Simulation summary

We ran optB88-vdW on the point defect Ti_Sn⁰ in NbSnTi2 in P4/mmm (32 atoms per supercell) and found that its density of states within about 0.4 eV of the Fermi level is 1.030 states/eV per atom. We ran BEEF-vdW on Ag2Ba2Sr in P4/mbm and found that its density of states within about 0.4 eV of the Fermi level is 0.796 states/eV per atom. We ran DFT-HSE06 on Ba5BiPd2 in Fmmm and found that its density of states within about 0.4 eV of the Fermi level is 0.707 states/eV per atom. When Cu3PdSn4Sr2 in P-4m2 is calculated with rVV10, the density of states within about 0.4 eV of the Fermi level is 0.446 states/eV per atom.